DFT results

orthorhombic Zr$_{7}$Zn (Fmm2) was studied in PBEsol, where its ρ(300 K) equals 147.0 uOhm cm. Within PBEsol, ThTe (Pm-3m) is found to have a ρ(300 K) of 6.7 uOhm cm. Within r2SCAN, hexagonal NaPt$_{3}$B (P6/mmm) is found to have a ρ(300 K) of 8.0 uOhm cm. Within r2SCAN, B2 YMg (Pm-3m) is found to have a ρ(300 K) of 30.9 uOhm cm. tetragonal zirconium silicon telluride (ZrSiTe) (P4/nmm) was studied in PBEsol, where its ρ(300 K) equals 22.1 uOhm cm. Within PBEsol, hexagonal Li$_{3}$IrPd$_{2}$ (P$\bar{6}$m2) is found to have a ρ(300 K) of 5.3 uOhm cm. Within r2SCAN, trigonal Li$_{5}$In$_{2}$Al$_{2}$ (P$\bar{3}$m1) is found to have a ρ(300 K) of 10.9 uOhm cm. tetragonal Zr$_{3}$TaCN$_{3}$ (P4/mmm) was studied in PBEsol, where its ρ(300 K) equals 14.6 uOhm cm. Within PBEsol, trigonal LiYCu$_{2}$P$_{2}$ (P$\bar{3}$m1) is found to have a ρ(300 K) of 27.8 uOhm cm. Within r2SCAN, trigonal ScBeAlSi$_{2}$ (P3m1) is found to have a ρ(300 K) of 26.2 uOhm cm. Within r2SCAN, SrPd3Be2 (P6/mmm) is found to have a ρ(300 K) of 9.7 uOhm cm. Within r2SCAN, cubic Li$_{2}$MgAu (F$\bar{4}$3m) is found to have a ρ(300 K) of 11.8 uOhm cm. Within r2SCAN, tetragonal CaCu$_{2}$Ge$_{2}$ (I4/mmm) is found to have a ρ(300 K) of 9.9 uOhm cm. Within r2SCAN, Li2CuAlSi2 (P-4m2) is found to have a ρ(300 K) of 12.4 uOhm cm. Within PBEsol, ZrOsP (P-62m) is found to have a ρ(300 K) of 170.0 uOhm cm. NbN (P-62m) was studied in r2SCAN, where its ρ(300 K) equals 14.2 uOhm cm. Measurements on NbN (phase not stated) find a resistivity of 60 μΩ cm (300 K, nitrided powder).